{"formula": "Li₂ZnOSe", "sg": "P4/mmm", "case": "point defect Mn_Li, 1 in 16", "xc": "DFT (PBE)", "a [Å]": 3.975, "c-axis lattice parameter [Å]": 4.163, "average nearest-neighbor distance at the 2-coordinate dopant site [Å]": 2.015, "atomic volume change ΔΩ/Ω_0 [%]": 2.222}
{"formula": "Nb5C2N3", "sg": "P-6m2", "case": "Ti substituting for Nb (next to 3 C and 3 N), 20% Ti", "xc": "DFT (PBEsol)", "a [Å]": 2.965, "c-axis lattice parameter [Å]": 14.09, "average nearest-neighbor distance at the 6-coordinate dopant site [Å]": 2.191, "atomic volume change ΔΩ/Ω_0 [%]": -1.594}
{"formula": "Mo₄SeTe₇", "sg": "P3m1", "case": "point defect In_Mo (site 4 of 4), 1 in 12", "xc": "rev-vdW-DF2", "a [Å]": 3.537, "c-axis lattice parameter [Å]": 27.90, "average nearest-neighbor distance at the 6-coordinate dopant site [Å]": 2.957, "atomic volume change ΔΩ/Ω_0 [%]": 1.918}
{"formula": "rock-salt HfC", "sg": "Fm-3m", "xc": "r2SCAN meta-GGA", "a [Å]": 4.634, "experimental value": "a = 4.635 Å"}